According to HSE, a peroxy linkage formed by self-trapped holes (charge state +2) in an amorphous oxide of In and Ga in the atomic ratio 3:1 (in the few-Å vicinity of a VBM O atom, initially threefold coordinated (Ga 1.90 Å, In 2.13 Å, In 2.18 Å)) (remark: a learned potential made the glass; not checked against measurements, and a related check on crystals missed; a single hole may be bound too weakly; one site in one model; includes a lasting rearrangement of the glass) has an effective correlation energy U of -0.66 eV. At the r2SCAN+rVV10 on rev-vdW-DF2 geometries level, an ordered monolayer of the phosphonic acid C8H19O3P (R-PO(OH)2 → RPO3H* + ½ H2, R = octyl) on clean (100) facet of TiN (molecular coverage 4.48 nm⁻², 2 per periodic cell) (remark: this kind of calculation missed its lab check; such changes were mostly too negative) shows a change in work function on coating of 0.53 eV. At the ωB97M-V//ωB97X-D3(BJ) level, the gas-phase dissociative ionization e⁻ + ZnCl(OPh) → ZnCl + OPh⁺ + 2 e⁻ (remark: not checked against measurements) shows a thermochemical threshold energy at 0 K of 11.44 eV. According to r2SCAN+rVV10, HfCl4 adsorbed on a full inhibitor layer of (dimethylamino)trimethylsilane (bound by SiMe3(NMe2) → SiC5H14N* + ½ H2; 2.0 per nm²), less one molecule per cell, on clean Co(0001) surface (1.47 nm² periodic slab model) has a shortest distance from the molecule's Cl to the surface's Co of 2.44 Å, a shortest distance from the molecule's Hf to the surface's Co of 2.42 Å, a height of the precursor's Hf above the undisturbed layer's top heavy atom of -2.9 Å and a net Bader charge of the adsorbed molecule of -0.60 e. At the PBE0-D3(BJ)/SMD//B3LYP-D4 level, the aqueous cleavage of the Si-N bond of Si(NHSiH3)3-NH2 (a cluster model of silicon nitride) by NH2O⁻ (3 further explicit waters, etchant at 1 mol/L, associative path) (remark: this method missed its lab check; a lower path may exist; ωB97M-V's Si-N barriers are far below those from measured etch rates) shows a Gibbs energy barrier at 25 °C (largest rise from the reactants or any minimum reached first) of 73.8 kJ/mol and a log10 of the Eyring rate per bond in s⁻¹ (25 °C, 1 mol/L of etchant) of -0.1. At the LAK on r2SCAN geometries level, an O atom (bonded to 1 In, 2 Ga and 1 Zn; 2.91 Å from the defect) at interstitial H (charge -1; as H on metal; nearest metals In at 1.8 Å, Zn at 2.0 Å, In at 2.2 Å, In at 2.7 Å and Zn at 2.8 Å) in a-InGaZnO4 (remark: such values missed their lab check; a learned potential made the glass; usually not the lowest form at this charge) shows a quadrupole coupling C_Q of ¹⁷O of 3.61 MHz. According to r2SCAN+rVV10, (In, Sb) co-doped rutile TiO2 with 1 In and 1 Sb on Ti sites in 8 formula units (most stable of the configurations tested, unstressed, monoclinic Cm, axes as in ideal rutile with a ≤ b) (remark: not checked against measurements; undoped rutile TiO2 comes out much too soft; includes local shifts around the defects) has a mean polar displacement of Ti along a of 0.042 Å, a mean polar displacement of Ti along b of 0.042 Å and a mean polar displacement of Ti along c of 0.054 Å. According to r²SCAN, a free-standing 0.23 nm thick (110) film of MoSi2 (molybdenum disilicide) (I4/mmm, no. 139) (1-atom-thick layer) (remark: not checked against measurements; magnetic here, unlike the bulk, perhaps spuriously) has an excess energy over the bulk crystal (0 K) of 1.711 eV/atom and an excess energy per nominal surface area (0 K) of 2.32 J/m². At the PBEsol + dilute-defect thermodynamics level, Al(Au) in AuAl (P2_1/m, no. 11) (2-fold Wyckoff position on a mirror plane (site symmetry m), lowest form of this kind found, cell angle β of 92°) (remark: not checked against measurements) shows an effective (Arrhenius) formation energy at 300 °C (stoichiometric crystal) of 0.97 eV, an effective (Arrhenius) formation energy at 300 °C (0.2 at.% excess Al) of 0.00 eV and an effective (Arrhenius) formation energy at 300 °C (0.2 at.% excess Au) of 1.94 eV. At the r2SCAN + T-matrix and Boltzmann transport level, Si(N) in BN (boron nitride) (F-43m, no. 216) (net charge: +2, unpaired electrons: 3, free-carrier scattering omitted) (remark: this method missed its lab check on dopants that give free carriers; the defect's scattering is probably a little low; leaves out scattering by the defect's spin or reorientation) shows a lattice thermal conductivity at 300 K (1e17 defects/cm³) of 812 W/(m K), a lattice thermal conductivity at 300 K (1e18 defects/cm³) of 793 W/(m K), a lattice thermal conductivity at 300 K (1e19 defects/cm³) of 683 W/(m K), a lattice thermal conductivity at 300 K (1e20 defects/cm³) of 405 W/(m K) and a lattice thermal conductivity at 300 K (1e21 defects/cm³) of 170 W/(m K). According to HSE06 on r2SCAN geometries, an O atom (bonded to 3 In and 1 Zn at 1.90 to 2.32 Å) in amorphous In-Zn oxide (In:Zn = 1:1) (defect-free, quenched sample 4) (remark: such values missed their lab check; a learned potential made the glass) has a quadrupole coupling C_Q of ¹⁷O of -2.81 MHz. At the PBE0-D3(BJ) level, the gas-phase reaction Si(NHMe)(OMe)3 → SiH(OMe)3 + HN=CH2 (remark: not checked against measurements) shows an activation enthalpy at 298 K (one step) of 320.6 kJ/mol and an activation entropy at 298 K and 1 bar (one step) of -35 J/(mol K). According to HSE, Fe(Hf) in baddeleyite-type hafnium oxide (charge 0, spin 2, about C1 symmetry, nucleus: O with 1 Fe at 1.89 Å and 2 Hf at 2.08 to 2.09 Å, 1.89 Å from the atom with the most spin) (remark: the ground state is unsure) has an isotropic ¹⁷O hyperfine coupling a of -4.53 MHz, an axial ¹⁷O hyperfine coupling b (A∥ = a + 2b) of 4.84 MHz, a quadrupole coupling eQVzz/h of ¹⁷O of -6.58 MHz, a field-gradient asymmetry η of 0.27, a net spin on the atom (in its Voronoi cell) of -0.062 electrons and a net s spin on the atom (in its PAW sphere) of 0.001 electrons. According to binary-encounter-Bethe (BEB) theory on Hartree-Fock orbitals with an ωB97M-V threshold, gaseous W(tBu)F5 (name: (tert-butyl)pentafluorotungsten) (remark: not checked against measurements; Hartree-Fock's electronic state may differ from DFT's) has a total electron-impact ionization cross section at 12 eV of 0.167 Å², a total electron-impact ionization cross section at 15 eV of 0.623 Å², a total electron-impact ionization cross section at 20 eV of 2.93 Å², a total electron-impact ionization cross section at 30 eV of 8.57 Å², a total electron-impact ionization cross section at 50 eV of 14.4 Å² and a total electron-impact ionization cross section at 70 eV of 16.6 Å². According to PBEsol on rescaled r2SCAN geometries, a free-standing 0.45 nm thick (100) film of RhAl (rhodium aluminide) (Pm-3m, no. 221) (3-layer slab, Al-terminated on both sides) (remark: the relaxation wasn't fully converged; functionals differ widely on its moments) has a density of states at the Fermi level of 1.16 states/(eV atom). According to r²SCAN, the B-Cl pair (interstitial B and Cl on Cu's site) in Cu (copper) (Fm-3m, no. 225) (supercell of 108 sites, d_pair = 1.95 Å, no host neighbors in common, CN(B–Cu) = 5) (remark: not checked against measurements; the lone B has another site of nearly the same energy) has a binding energy (positive if they attract) of -0.158 eV.